* intermetallic MoNi(101) slab (No. 123), 12.8 Å thick: vdW-DF-cx (remark: doubtful: it includes the strain energy of another functional's geometry) γ_surf 2.86 J/m2
* Sb2Te3 (No. 166), sheet, 3L: HSE06 ionisation energy 4.74 eV
* indium sulfide (InS) (No. 194), sheet, 3L: LDA hole conductivity effective mass (directional harmonic mean) 3.890 m0
* Mn3Pt (P63/mmc), (0001) surface, 6.0 Å film: revPBE (remark: doubtful: it includes the strain energy of another functional's geometry) γ_surf 2.74 J/m2
* zirconium chloride (ZrCl3) (No. 193): TPSS (remark: doubtful) average DOS within approximately ±0.4 eV of the Fermi level 0.262 states/eV per atom
* ordered Si0.5Sn0.5(110) slab (No. 216), H-capped slab of thickness 6.4 Å: HSE06@PBE theoretical E_g 1.97 eV
* Cu2Sb-type MnAlGe(100) slab (No. 129), 9.7 Å thick: PBE γ_surf 1.35 J/m2
* calcium magnesium telluride (CaMg5Te6) (No. 8), gallium dopant on a magnesium site (Ga_Mg) (site 5 of 5), x_Ga = 10%: HSEsol theoretical widest band gap in the vicinity of the Fermi level 1.566 eV, theoretical occupied-unoccupied gap 0.000 eV
* HfSiC2 (P3m1), (11-20) surface, 5.0 Å film: PBEsol electron affinity χ 3.27 eV
* calcium iridium oxide (Ca2Ir3O8) (No. 166): LAK (remark: doubtful: it includes the strain energy of another functional's geometry) formation energy per atom -1.70 eV/atom
* cubic spinel ZnAl2S4, neutral missing zinc atom (v_Zn), 28 atoms per supercell, pure elements as reference: PBEsol E_form 3.78 eV
* intermetallic CoPt2Ni2 (No. 44): PBEsol average DOS within approximately ±0.2 eV of the Fermi level 1.250 states/eV per atom, degree of spin polarisation around E_F -66.38 %, largest atomic spin magnetic moment 1.945 Bohr magnetons
* C1b MnPtSb(110) slab, 8.8 Å thick: BLYP (remark: doubtful: it includes the strain energy of another functional's geometry) γ_surf 0.60 J/m2
* ordered Sn0.25Si0.25Ge0.5 (No. 160), neutral missing tin atom (v_Sn), 28 atoms per supercell, pure elements as reference: PBEsol E_form 1.81 eV
* ordered PbS0.8Se0.2 (No. 2): PBE length of lattice vector a 4.279 angstrom, unit-cell edge length b 7.402 angstrom, unit cell dimension c 9.575 angstrom, ρ_calc 7.449 g cm⁻³, mean distance to the closest neighbouring atom 3.003 angstrom, average distance between Se and its 6 nearest neighbours 3.079 angstrom
* frankdicksonite (BaF2), (111) slab, 7.2 Å thick: PBE ionisation energy 7.21 eV